compound & space group & system & theory & remark & result & measured \\
\hline
InBN2 & P3m1, no. 156 & - & PBEsol & doubtful: the cell is unstable against strain in DFT & C11 31.16 GPa; C12 330.0 GPa; C13 110.0 GPa; C33 563.3 GPa; C44 49.03 GPa & - \\
ThLa intermetallic & Pm-3m, no. 221 & - & PET-OMat-S (machine-learned potential) & doubtful: the cell is unstable against strain in DFT & C11 7.95 GPa; C12 45.17 GPa; C44 19.20 GPa & - \\
rock-salt SnTe & Fm-3m & - & PBE & - & C11 119.0 GPa & C11 112.5 GPa (298 K) \\
ScN (scandium nitride) & P6_3mc, no. 186 & same cell size and shape as GaN & PBE & - & C11 335.5 GPa; C12 289.9 GPa; C13 298.4 GPa; C33 248.6 GPa; C44 32.27 GPa & - \\